Simulation summary

harmonic transition-state theory on rev-vdW-DF2 gives the dissociation of adsorbed SiHOCH3 into adsorbed CH3O and SiH on Si-terminated ZrSi2(021) (lattice parameters c < a < b) (remark: this method missed its lab check on barriers) a log10 of the forward rate coefficient in s⁻¹ at 200 °C of 8.4, a log10 of the forward rate coefficient in s⁻¹ at 300 °C of 9.3, a log10 of the forward rate coefficient in s⁻¹ at 400 °C of 9.9 and a log10 of the reverse rate constant in s⁻¹ at 300 °C, per site at unit coverages of 1.2. r2SCAN gives an O atom (bonded to 1 In, 1 Ga and 2 Zn; to 1 In, 1 Ga and 1 Zn without the defect; 2.77 Å from the defect) at an O vacancy with one H 2.1 Å away (charge -1; as H on metal; the missing O was bonded to 2 Ga and 1 Zn; the metals nearest to the vacant site are Ga at 1.4 Å, Ga at 1.4 Å, Zn at 2.1 Å, In at 3.1 Å and Zn at 3.1 Å) in amorphous In-Ga-Zn-O (In:Ga:Zn = 1:1:2) (remark: not checked against measurements; a learned potential made the glass; metals trap two of the electrons, and in HSE06 such forms are almost never as stable as charge +1; without the cell's charged background, about 0.2 eV higher per unit of positive charge; with the core hole its sign may differ) an initial-state O 1s core-level shift (CLS) from the mean O binding energy in the defect-free film of -0.12 eV and a ΔEB(O 1s, initial state) with respect to the same site in the defect-free cell of 0.07 eV. r2SCAN+rVV10 with HSE06 band edges predicts that the Mn_Ge defect in cristobalite-like germanium diselenide in I-42d (remark: a further charge may be stable; this method missed its lab check) has a max. stable charge state q of 1 e and a lowest stable defect charge state of -2 e. HSE06 predicts that F on O's site next to interstitial H in HfO2 in Pca21 (charge -1, spin 1/2, on the O site with 3 Hf at a mean 2.10 Å, about C1 symmetry, nucleus: F with 1 H at 2.09 Å and 4 Hf at 2.09 to 2.67 Å, part of the defect, 2.54 Å from the atom with the most spin) (remark: this charge is never the stable one; the electron may be partly the host's own; in a test radical the isotropic part was over 25% off the all-electron value) has a smallest-magnitude principal value of the ¹⁹F hyperfine tensor of 40.5 MHz, a principal fluorine-19 hyperfine coupling of intermediate magnitude of 42.0 MHz, a largest-magnitude principal value of the ¹⁹F hyperfine tensor of 106 MHz and a core contribution to the ¹⁹F Fermi-contact hyperfine coupling of -10.7 MHz. optB88-vdW on rev-vdW-DF2 geometries gives an ordered monolayer of the phosphonic acid C18H39O3P (R-PO(OH)2 → RPO3H* + ½ H2, R = octadecyl) on clean Rh(111) (remark: this kind of calculation missed its lab check) an optimal packing density among 3.22, 4.02 and 4.6 (lowest energy per molecule) of 4.60 molecules/nm². r2SCAN+rVV10 gives layered hexagonal (held flat) Zn0.67Mg0.33O with Ga on 8.33% of the cation sites and compensating vacancies on 4.17% of the cation sites (stress-free, one quasi-random Zn26Mg16Ga4O48 cell) an ECN of Zn of 4.6, a mean bond length around Zn of 2.031 Å, an ECN of Mg of 4.6, a mean bond length around Mg of 2.017 Å, an ECN of Ga of 4.4 and a mean bond length around Ga of 1.914 Å. r2SCAN+rVV10 gives rock-salt MgO with 2 Cd for Mg in 16 formula units (one quasi-random cell, stress-free, space group Fmmm, pseudocubic axes a ≤ b ≤ c) (remark: this method missed its lab check) a soft-mode frequency (E ∥ a) of 314 cm-1, a frequency of the b-polarised soft phonon of 314 cm-1, a soft-mode frequency (E ∥ c) of 303 cm-1, a soft-mode fraction of the ionic dielectric constant along a of 0.20, a soft-mode share of the b-axis lattice permittivity of 0.20 and a fractional soft-mode contribution to ε_ion along c of 0.18. optB86b-vdW on r2SCAN geometries predicts that Hf impurity in Al3Ru2 in I4/mmm (rich limits from the elemental reference phases or the onset of spontaneous vacancy formation, neglecting secondary compound phases) (remark: the same calculation in r2SCAN missed its lab check; this route is in doubt) has an activation energy for Ru-vacancy-mediated diffusion at equilibrium under Ru-rich conditions, referenced to the most stable site of 8.01 eV, an equilibrium Ea for Al-vacancy-assisted diffusion from the ground-state site, Ru-rich of 3.20 eV, an equilibrium Ea for Ru-vacancy-assisted diffusion from the ground-state site, Al-rich of 3.55 eV and an activation energy for Al-vacancy-mediated diffusion at equilibrium under Al-rich conditions, referenced to the most stable site of 4.31 eV. LAK on r2SCAN geometries gives an O atom (bonded to 2 Ga and 1 Zn; 3.29 Å from the defect) at an O vacancy (charge +2; the missing O was bonded to 1 Ga and 3 Zn; nearest metals Zn at 2.3 Å, Zn at 2.8 Å, Zn at 3.3 Å, Zn at 3.3 Å and Zn at 3.6 Å) in amorphous GaZnO_x (Ga/Zn = 1/2) (remark: such values missed their lab check; a learned potential made the glass; includes a lasting rearrangement of the glass) a ¹⁷O quadrupole coupling constant (C_Q) of 4.09 MHz. vdW-DF2 gives OH on H-covered Co(0001) (θ_H = 1 ML, fcc hollows) (1.19 intact molecules per nm²) (remark: at best metastable, as a reacted form is lower in r2SCAN+rVV10; a bond of the surface opens) a shortest interfacial O-Co bond, adsorbate O to substrate Co of 2.06 Å. r2SCAN ΔSCF on r2SCAN+rVV10 geometries gives a Cl atom (bonded to Nb; Cl-Nb 2.32 Å; one of 4 alike) of intact adsorbed NbCl5 on α-cristobalite SiO2(101) slab terminated by 2.4 Me3SiO and 2.4 OH groups per nm² of surface (surface coverage 0.61 nm⁻²) (remark: its lab check passed, but had no case like this; one of several forms of this termination) a Cl 2p3/2 core ionization energy (relative to the vacuum level of the surface with no adsorbate, calibrated using one experimental peak) of 203.86 eV. optB86b-vdW on r2SCAN geometries predicts that interstitial Ti in NbSi2 in P6222 (remark: not checked against measurements) has a solution energy of Ti relative to bulk Ti of 3.68 eV.